I1 In2 Li1 Te3 (space group #8) by PET-OMAD-S (machine-learned potential) -> minimum optical phonon frequency ω_min at the Γ point (imaginary modes negative) 20.02 cm⁻¹
Hf4Si2CP (space group P-3m1) by SevenNet-0 (machine-learned potential) -> minimum optical phonon frequency ω_min at the Γ point (imaginary modes negative) 64.80 cm⁻¹
Au9Zn2Cu (space group Cmmm) by PBEsol -> minimum optical phonon frequency ω_min at the Γ point (imaginary modes negative) 53.86 cm⁻¹
Ca4 Cd1 Pb2 (space group #166) by PBEsol -> minimum optical phonon frequency ω_min at the Γ point (imaginary modes negative) 52.51 cm⁻¹
Ba1 O6 Pb1 Ta2 (space group #123) by MACE-MPA-0 (machine-learned potential) -> minimum optical phonon frequency ω_min at the Γ point (imaginary modes negative) 51.66 cm⁻¹
Ge4 Ir1 Ni2 (space group #166) by PET-OMat-S (machine-learned potential) -> minimum optical phonon frequency ω_min at the Γ point (imaginary modes negative) 66.48 cm⁻¹
Au3 Ni8 Pd1 (space group #187) by EAM (force field) -> minimum optical phonon frequency ω_min at the Γ point (imaginary modes negative) -66.36 cm⁻¹
Li3NbO4 (space group I-42m) by MACE-MPA-0+D3(BJ) (machine-learned potential) -> minimum optical phonon frequency ω_min at the Γ point (imaginary modes negative) 226.5 cm⁻¹
InAlAs2 (space group P3m1), -2% biaxial strain in the (11-20) plane by PET-OMAD-S (machine-learned potential) -> minimum optical phonon frequency ω_min at the Γ point (imaginary modes negative) 45.84 cm⁻¹
Ca1 Co2 Si1 Y1 (space group #44) by PBEsol -> minimum optical phonon frequency ω_min at the Γ point (imaginary modes negative) 130.6 cm⁻¹
CO2 (space group Pnma) by rVV10 -> minimum optical phonon frequency ω_min at the Γ point (imaginary modes negative) 46.61 cm⁻¹
Sc3RuIr2Pb3 (space group P-62m) by PET-OMAD-S (machine-learned potential) -> minimum optical phonon frequency ω_min at the Γ point (imaginary modes negative) 56.48 cm⁻¹
Co4 Ni1 Rh1 Ru2 (space group #123) by rVV10 (remark: doubtful) -> minimum optical phonon frequency ω_min at the Γ point (imaginary modes negative) 130.3 cm⁻¹
xenon tetrafluoride (space group #87), at 2 GPa by PET-OMAD-S+D3(BJ) (machine-learned potential) -> minimum optical phonon frequency ω_min at the Γ point (imaginary modes negative) 157.5 cm⁻¹
Br2 Cl4 Cs1 Mn1 Na1 (space group #119) by PET-OMat-S (machine-learned potential) -> minimum optical phonon frequency ω_min at the Γ point (imaginary modes negative) -77.18 cm⁻¹
Mo1 Nb8 (space group #139) by PBEsol -> minimum optical phonon frequency ω_min at the Γ point (imaginary modes negative) 119.9 cm⁻¹
Cu1 Sc1 Ti1 (space group #189) by PET-OMat-S (machine-learned potential) -> minimum optical phonon frequency ω_min at the Γ point (imaginary modes negative) 111.5 cm⁻¹
N6 Sn3 W1 (space group #36) by PET-OMAD-S (machine-learned potential) -> minimum optical phonon frequency ω_min at the Γ point (imaginary modes negative) 55.71 cm⁻¹
C4H6Cl10Sn4 (space group #2) by rVV10 -> minimum optical phonon frequency ω_min at the Γ point (imaginary modes negative) 37.29 cm⁻¹
In2 Ru8 Sc5 Zr1 (space group #10) by MACE-MPA-0 (machine-learned potential) -> minimum optical phonon frequency ω_min at the Γ point (imaginary modes negative) 88.96 cm⁻¹
Mg1 Pt1 Zr1 (space group #189) by PBEsol -> minimum optical phonon frequency ω_min at the Γ point (imaginary modes negative) 82.61 cm⁻¹
Cd3 Mg1 Se3 Te1 (space group #156) by PET-OMAD-S+D3(BJ) (machine-learned potential) -> minimum optical phonon frequency ω_min at the Γ point (imaginary modes negative) 22.24 cm⁻¹
mercurous fluoride (space group #139), at 1 GPa by rev-vdW-DF2 -> minimum optical phonon frequency ω_min at the Γ point (imaginary modes negative) 44.11 cm⁻¹
In5 Pd2 Zr1 (space group #139) by PET-OMat-S (machine-learned potential) -> minimum optical phonon frequency ω_min at the Γ point (imaginary modes negative) 61.29 cm⁻¹